Calculated properties

clean w-ZnO(10-10), ligand transfer O* + TiF4 → O-TiF3* + F*, which hands F to a top Zn atom (originally bonded to 3 O), periodic surface cell, 1.34 nm² in area | HSE06-D3(BJ)//r2SCAN+rVV10 (remark: not checked against measurements; a higher saddle may lie on the way; the ligand ends on another atom; the saddle may be that of another motion) | E(TS) − E(adsorbed state): 0.83 eV | E_TS relative to the separated reactants: -1.47 eV | reverse activation barrier, E_a,rev: 0.89 eV
free-standing slab model of the (101) surface of polar orthorhombic Pmn2_1 HfO2 containing 8 cation layers, indexed using lattice constants 3.4 × 5.1 × 3.8 Å, uncoated, each face named for its polarity prior to relaxation | r2SCAN+rVV10 (remark: not checked against measurements; the film left that phase as it relaxed, and what it became depends on the search) | slab energy in excess of the bulk crystal divided by the total area of both surfaces: 2.016 J m-2 | excess energy over the monoclinic bulk crystal (space group P21/c): 521.1 meV per cation | vacuum level difference between the polar faces (positive minus negative): 0.09 eV
Ag_i in a-Si:H ([H] = 10 at.%), ε_F = E_g/2, referenced to the VBM | HSE06 on r2SCAN geometries (remark: not checked against measurements; a learned potential made the glass; no lower charge was tried) | q of the most stable charge state: 1 e
tetragonal CaZn2Si2 [No. 139], relaxed using the r2SCAN functional | LAK | (ρ₀λ)_a, constant mean free path: 25.7 ×10⁻¹⁶ Ω m² | (ρ₀λ)_c, constant mean free path: 35.3 ×10⁻¹⁶ Ω m² | product of bulk resistivity and electron mean free path ρ_0λ (constant λ, conductivity averaged over directions): 28.3 ×10⁻¹⁶ Ω m²
one Ti atom on free-standing pristine monolayer h-BN, at 4% biaxial tension, at the transition state for passing through | r2SCAN+rVV10 | perpendicular distance from the mid-plane of the sheet: 0.66 angstrom | Bader charge of Ti: 1.57 e | Hirshfeld-partitioned spin magnetization on Ti: 1.04 Bohr magnetons | total magnetisation: 2 Bohr magnetons | minimum Ti–N distance: 1.85 angstrom | minimum Ti–B distance: 2.17 angstrom
gaseous GaMe(NEt2), name: (diethylamido)(methyl)gallium | ωB97M-V without VV10//ωB97X-D3(BJ) (remark: not checked against measurements) | rotationally averaged electronic polarisability in the static limit: 16.3 Å3
Mo(NMe2)4 adsorbed on Si(100)-(2×1), with one H on each dimer atom, intact molecule, surface coverage 0.85 nm^-2 | RPBE-D3//r2SCAN+rVV10 (remark: not checked against measurements; the gap nearly closes, so it's sensitive to the cell and method) | E_ad (negative values indicate attraction to the surface): -0.69 eV
amorphous SiO2 with 4.1 OH per nm², trimethylamine adsorbed, 1.45 nm² cell | rev-vdW-DF2//r2SCAN+rVV10 (remark: not checked against measurements; one patch of a glass that a learned potential made; the slab has a lower form) | non-dissociative adsorption energy (negative if bound): -1.01 eV
interstitial H near the interface of pseudomorphic Al0.25Ga0.75N on GaN(0001), 5.0 Å into the Al0.25Ga0.75N from interface 1, the Ga face, (0001), of GaN against Al0.25Ga0.75N, bonded to 1 N at charge +1, bonded to 1 Al + 2 Ga at charge -1, Fermi level at the VBM of GaN, against H2 molecules | DFT (r2SCAN) (remark: one site in one model; not checked against measurements) | E_f (q = +1): 0.05 eV | E_f (q = 0): 2.92 eV | E_f (q = -1): 4.36 eV
amorphous In-Zn mixed oxide with a molar In-to-Zn ratio of 1:3, O atom (bonded to 4 Zn at 1.94 to 2.22 Å), defect-free, melt-quenched sample 2 | HSE06 on r2SCAN geometries (remark: such values missed their lab check; a learned potential made the glass) | ¹⁷O QCC (C_Q): 3.13 MHz
near-interface Ge dangling bond with two Si and one Ge back-bonds at SiO2 on strain-relaxed Si0.5Ge0.5(001), 0.9 Å into the Si0.5Ge0.5 from interface 1, total charge 0, reaction: Ge• + H2O → Ge-OH + H | RPBE (remark: one path at one site in one model; the released atom ends up bonded, not free; not checked against measurements) | forward energy barrier: 0.87 eV
Si2H6 adsorbed on the clean Ti(0001) surface, coverage 0.84 per nm², reacted: split into Si2H2 (on Ti) and 4 × H (on Ti), 4 Si-H bonds opened | r2SCAN+rVV10 (remark: this method missed its lab check; the slab's magnetism is unchecked; the slab's magnetism is probably much exaggerated) | reactive chemisorption energy, gas-phase reference (negative = exothermic): -7.19 eV
NH3 binding to [Mn(NH3)4(H2O)2]²⁺ in water (giving [Mn(NH3)5(H2O)]²⁺ + H2O) | PBE0-D3(BJ)/SMD//B3LYP-D4 with 12 explicit outer waters (remark: the same calculation in ωB97M-V/SMD missed its lab check; the method's mean absolute error on like measurements is 2.2 log units) | log stability constant (log₁₀ K) at 25 °C: 0.8
ytterbium-doped ZrO2, antipolar orthorhombic phase (Pbca), 18.8% of cation sites doped, 4.69% of oxygen sites vacant as compensation, no applied stress, one SQS realization with cell contents Zr26Yb6O61 | r2SCAN+rVV10 (remark: not checked against measurements; the polar phase is strongly distorted; a more distorted form of the stress-free antipolar phase is lower) | ΔE vs. Pca2_1: 1.0 meV per formula unit
gas-phase dissociative ionization e⁻ + InH(OEt) → In(OEt)⁺ + H + 2 e⁻ | ωB97M-V//ωB97X-D3(BJ) (remark: not checked against measurements) | 0 K thermochemical threshold energy: 9.09 eV
clean NiAl(110), O atom (bonded to C; O-C 1.17 Å) of intact adsorbed Co(CO)3(NO), at a coverage of 1.08/nm² | r2SCAN ΔSCF on r2SCAN+rVV10 geometries (remark: its lab check passed, but had no case like this) | BE(O 1s) relative to the Fermi edge with single-line experimental calibration: 531.36 eV
bare Ru(0001), O atom (in CO; bonded to C) of reacted COS (split into CO (on Ru) and S (on Ru)), coverage 0.99 per nm² | PBEsol ΔSCF on r2SCAN+rVV10 geometries (remark: not checked against measurements; other products may be lower) | O 1s core-electron binding energy shift (ΔCEBE) relative to O bound to C in an isolated COS molecule once the adsorbate-free substrate's work function is added: -3.48 eV
gas-phase dissociation APTES → Si(OEt)3 + NH2CH2CH2CH2, parent molecule: (3-aminopropyl)triethoxysilane | PBE0-D3(BJ)//ωB97X-D3(BJ) (remark: not checked against measurements) | 0 K bond dissociation energy: 3.86 eV
gaseous ZrF4(thf), name: tetrafluoro(tetrahydrofuran)zirconium | ωB97M-V//ωB97X-D3(BJ) (remark: not checked against measurements; the ion is at best metastable; a dipole-bound anion wouldn't show in this basis) | EA_adiab: -0.14 eV
bare W(110) surface, reaction HfCp(NMe2)3 → C11H22HfN3* + H* (by C-H scission; HfCp(NMe2)3 = (cyclopentadienyl)tris(dimethylamido)hafnium) at a full inhibitor layer of 1,3-dimethylimidazol-2-ylidene (bound by IMe → C5H7N2* + ½ H2; 3.4 per nm²), lateral cell area 1.48 nm², under 10 Pa of gas | transition-state theory on r2SCAN+rVV10 (remark: not checked against measurements; a product has no bond to the surface, and might desorb; an unconfirmed saddle; assumes that the H is carried off; with estimated vibrations) | base-10 logarithm of the per-site net rate in s⁻¹ at 150 °C, assuming no competing reactions: -18.3 | base-10 logarithm of the per-site net rate in s⁻¹ at 250 °C, assuming no competing reactions: -16.2 | base-10 logarithm of the per-site net rate in s⁻¹ at 350 °C, assuming no competing reactions: -14.7
reaction Ir(MeCp)(chd)* → Ir(cyclo[CH2CHCHCHCHCH])(MeCp)* + H* on Ir(111) precovered with 5.0 O per nm², 1.61 nm² cell, chd: 1,3-cyclohexadiene | r2SCAN+rVV10//rev-vdW-DF2 (remark: the same calculation in rev-vdW-DF2 missed its lab check on clean surfaces' barriers) | transition-state energy relative to the adsorbed reactant: 0.47 eV | coverage-induced shift of the transition-state energy from its clean-surface value, both relative to the gas phase: -0.32 eV
(3 NH2 + 1 NH3) per 4 top Al atoms on AlN(0001), reaction N-H* + Ru(EtCp)(dmpd) → N-Ru(EtCp)* + Hdmpd (Ru(EtCp)(dmpd) = (2,4-dimethylpentadienyl)(ethylcyclopentadienyl)ruthenium), 1.00 nm² of surface per supercell | r2SCAN+rVV10 (remark: the polar slab has an unscreened field) | d(Ru–N) of the new bond in the product: 2.20 angstrom
a-InGaZnO4 (cooling rate 3 K/ps), O atom (neighbours Zn at 1.87 Å (which has 3 O), Ga at 1.94 Å (5 O), In at 2.16 Å (6 O), In at 2.56 Å (5 O); 2.57 Å from the defect) at an O vacancy (charge +1; the missing O was bonded to 2 In and 1 Zn; nearest metals Zn at 1.9 Å, In at 2.0 Å, In at 2.0 Å, Ga at 3.3 Å and Zn at 3.6 Å) | DFT (r2SCAN) (remark: a learned potential made the glass; this form is never the stable one in HSE06) | local s spin magnetization inside the PAW sphere: 0.005 electrons | p-orbital spin population in the atom's PAW sphere: 0.045 electrons
Re(0001) with 3.8 O per nm² on its terrace, etch step *ReO + *O → ReO2(g) (the Re is an adatom, and takes O from the terrace), 1.05 nm² cell | r2SCAN+rVV10 (remark: the open-shell product is less sure) | ΔE_ZPE for the reaction to the separated products: -0.05 eV